{"formula": "PdCu8", "sg": "I4/mmm, #139", "xc": "r2SCAN", "reflectivity (450 nm) [%]": 57, "reflectivity (550 nm) [%]": 64, "reflectivity (633 nm) [%]": 71, "reflectivity (650 nm) [%]": 72}
{"formula": "FeNi6Pd", "sg": "P4/mmm, #123", "xc": "r2SCAN", "reflectivity (450 nm) [%]": 67, "reflectivity (550 nm) [%]": 70, "reflectivity (633 nm) [%]": 69, "reflectivity (650 nm) [%]": 68}
{"formula": "Rh3BiTe", "sg": "Pmc2_1, #26", "xc": "r2SCAN", "reflectivity (450 nm) [%]": 52, "reflectivity (550 nm) [%]": 57, "reflectivity (633 nm) [%]": 58, "reflectivity (650 nm) [%]": 58}
{"formula": "AgAu5Bi", "sg": "P4/mmm, #123", "xc": "r2SCAN", "reflectivity (450 nm) [%]": 62, "reflectivity (550 nm) [%]": 72, "reflectivity (633 nm) [%]": 75, "reflectivity (650 nm) [%]": 75}
{"formula": "Ni3P", "sg": "Pnma", "xc": "r2SCAN", "reflectivity (450 nm) [%]": 41, "reflectivity (550 nm) [%]": 53, "reflectivity (633 nm) [%]": 60, "reflectivity (650 nm) [%]": 61}
{"formula": "ordered Mg7Ga0.5Al0.5", "sg": "P-6m2, #187", "xc": "r2SCAN", "reflectivity (450 nm) [%]": 89, "reflectivity (550 nm) [%]": 89, "reflectivity (633 nm) [%]": 89, "reflectivity (650 nm) [%]": 89}
{"formula": "Ru2GaSn", "sg": "Fm-3m, #225", "xc": "r2SCAN", "reflectivity (450 nm) [%]": 44, "reflectivity (550 nm) [%]": 48, "reflectivity (633 nm) [%]": 40, "reflectivity (650 nm) [%]": 39}
{"formula": "YScRuIn", "sg": "P4mm, #99", "xc": "r2SCAN", "reflectivity (450 nm) [%]": 50, "reflectivity (550 nm) [%]": 48, "reflectivity (633 nm) [%]": 54, "reflectivity (650 nm) [%]": 54}
{"formula": "Fe3Rh", "sg": "Immm, #71", "xc": "r2SCAN", "reflectivity (450 nm) [%]": 53, "reflectivity (550 nm) [%]": 55, "reflectivity (633 nm) [%]": 57, "reflectivity (650 nm) [%]": 57}
{"formula": "WPd4Cu", "sg": "Pmmm, #47", "xc": "r2SCAN", "reflectivity (450 nm) [%]": 63, "reflectivity (550 nm) [%]": 63, "reflectivity (633 nm) [%]": 63, "reflectivity (650 nm) [%]": 64}
{"formula": "Y2RhPtIn4", "sg": "Amm2, #38", "xc": "r2SCAN", "reflectivity (450 nm) [%]": 50, "reflectivity (550 nm) [%]": 50, "reflectivity (633 nm) [%]": 53, "reflectivity (650 nm) [%]": 54}
{"formula": "Mg3CoAl3Si2", "sg": "P-62m, #189", "xc": "r2SCAN", "reflectivity (450 nm) [%]": 63, "reflectivity (550 nm) [%]": 62, "reflectivity (633 nm) [%]": 60, "reflectivity (650 nm) [%]": 60}